DFT results

r2SCAN+rVV10 with HSE06 band edges run on Ta2O5(100)/Sn(100) interface finished: Schottky barrier Φn = 0.543 eV
r2SCAN with hybrid band edges run on a-Ge0.6Sc0.4O1.8 in contact with GaN (remark: a learned potential made the glass; this method failed a lab check: barrier for electrons) finished: conduction-edge offset (insulator relative to the semiconductor) = 1.56 eV
r2SCAN+rVV10 with HSE06 band edges run on rhombohedral RbPrSe2(0001) with a hexagonal TaS2(0001) overlayer (remark: this method failed a lab check: a barrier's change between two metals on one substrate; 4f levels left out) finished: Schottky barrier Φn = 2.43 eV, Schottky barrier Φp = 0.0811 eV
r2SCAN+rVV10 with HSE06 band edges run on trigonal CdAs2O6(10-12) with a bcc Ta(110) overlayer (remark: this method failed a lab check: a barrier's change between two metals on one substrate) finished: Schottky barrier Φn = 0.367 eV, Schottky barrier Φp = 3.85 eV
r2SCAN with HSE06 band edges run on TaGe2 contact on Si(110) finished: Schottky barrier Φn = 0.530 eV, Schottky barrier Φp = 0.589 eV
r2SCAN+rVV10 with HSE06 band edges run on orthorhombic BaSi2O5(100) with a hexagonal TaB2(0001) overlayer (remark: this method failed a lab check: a barrier's change between two metals on one substrate) finished: Schottky barrier Φn = 5.70 eV, Schottky barrier Φp = 0.978 eV
r2SCAN+rVV10 with HSE06 band edges run on monoclinic As2S3(010) with a CsCl-type SmRh(110) overlayer (remark: this method failed a lab check: a barrier's change between two metals on one substrate; 4f levels left out) finished: Schottky barrier Φn = 1.27 eV, Schottky barrier Φp = 1.43 eV
r2SCAN+rVV10 with HSE06 band edges run on orthorhombic PtGeSe(010) with a cubic TiN(100) overlayer (remark: this method failed a lab check: a barrier's change between two metals on one substrate) finished: Schottky barrier Φn = 0.256 eV, Schottky barrier Φp = 0.641 eV
r2SCAN with HSE06 band edges run on NiGe on SiGe(001) finished: Schottky barrier Φn = 0.703 eV, Schottky barrier Φp = 0.331 eV
r2SCAN+rVV10 with HSE06 band edges run on tetragonal Zr3GeO8(101) with an orthorhombic Mo2C(101) overlayer (remark: this method failed a lab check: a barrier's change between two metals on one substrate) finished: Schottky barrier Φn = 1.72 eV, Schottky barrier Φp = 3.99 eV
r2SCAN+rVV10 with HSE06 band edges run on orthorhombic RuSb2(010) with a tetragonal PdHg(101) overlayer (remark: this method failed a lab check: a barrier's change between two metals on one substrate) finished: Schottky barrier Φn = -0.0633 eV, Schottky barrier Φp = 0.585 eV
r2SCAN with HSE06 band edges run on WSi2 on Si(001) (remark: this method failed a lab check: a barrier's change on adding atoms) finished: Schottky barrier Φn = 0.612 eV, Schottky barrier Φp = 0.507 eV; vs observed: WSi2 on Si: Schottky barrier for electrons 0.65 eV ((100) face, n-type Si, polycrystalline silicide), Schottky barrier for holes 0.43 eV (p-type Si)
r2SCAN+rVV10 with HSE06 band edges run on orthorhombic AlGaN2(100) [wurtzite (11-20)] with a cubic ScPt3(111) overlayer (remark: this method failed a lab check: a barrier's change between two metals on one substrate) finished: Schottky barrier Φn = 2.15 eV, Schottky barrier Φp = 2.24 eV
r2SCAN+rVV10 with HSE06 band edges run on Fm-3m VN(100) on Fm-3m Cs2PtCl6(100) (remark: this method failed a lab check: a barrier's change between two metals on one substrate) finished: Schottky barrier Φn = 0.614 eV, Schottky barrier Φp = 2.54 eV
r2SCAN+rVV10 with HSE06 band edges run on α-GaGeTe(0001) with a hexagonal ZrB2(0001) overlayer (remark: this method failed a lab check: a barrier's change between two metals on one substrate) finished: Schottky barrier Φn = 0.540 eV, Schottky barrier Φp = 0.264 eV
r2SCAN with HSE06 band edges run on Sc contact on InP(110) (remark: this method failed a lab check: a barrier's change between two contacts on one III–V crystal; this method failed a lab check: a barrier's change between two nitrides or other such compounds on Si or Ge) finished: Schottky barrier Φn = 0.142 eV, Schottky barrier Φp = 1.19 eV
r2SCAN+rVV10 with HSE06 band edges run on monoclinic Mg3P2O8(011) with a tetragonal Sn(110) overlayer (remark: this method failed a lab check: a barrier's change between two metals on one substrate) finished: Schottky barrier Φn = 2.78 eV, Schottky barrier Φp = 4.46 eV
r2SCAN+rVV10 with HSE06 band edges run on loellingite FeAs2(101) with a tetragonal TiAl(001) overlayer (remark: this method failed a lab check: a barrier's change between two metals on one substrate) finished: Schottky barrier Φn = 0.589 eV, Schottky barrier Φp = 0.734 eV
r2SCAN+rVV10 with HSE06 band edges run on P6/mmm YCo5(11-21) on Pbcn AlTaO4(010) (remark: this method failed a lab check: a barrier's change between two metals on one substrate) finished: Schottky barrier Φn = 0.941 eV, Schottky barrier Φp = 4.04 eV
r2SCAN+rVV10 with HSE06 band edges run on rhombohedral NaRhO2(10-14) with a hexagonal Zr(10-11) overlayer, lattice match 3 (remark: this method failed a lab check: a barrier's change between two metals on one substrate) finished: Schottky barrier Φn = 0.969 eV, Schottky barrier Φp = 2.28 eV
r2SCAN+rVV10 with HSE06 band edges run on tetragonal ZrO2(101) with an orthorhombic ZrGe2(010) overlayer, lattice match 3 (remark: this method failed a lab check: a barrier's change between two metals on one substrate) finished: Schottky barrier Φn = 1.17 eV, Schottky barrier Φp = 4.52 eV
r2SCAN+rVV10 with HSE06 band edges run on monolayer SnSe2 on Mg(0001) (remark: the sheet didn't stay whole; this method failed a lab check: a barrier's change between two contacts, against spectra) finished: Schottky barrier Φn = -0.278 eV, Schottky barrier Φp = 1.71 eV
r2SCAN with hybrid band edges run on a-Mg2Y2O5 in contact with 4H-SiC (remark: a learned potential made the glass; this method failed a lab check: barrier for electrons) finished: conduction-edge offset (insulator relative to the semiconductor) = 0.00600 eV
r2SCAN+rVV10 with HSE06 band edges run on trigonal GeO2(10-11) with a tetragonal Mo5Si3(110) overlayer (remark: this method failed a lab check: a barrier's change between two metals on one substrate) finished: Schottky barrier Φn = 0.444 eV, Schottky barrier Φp = 4.99 eV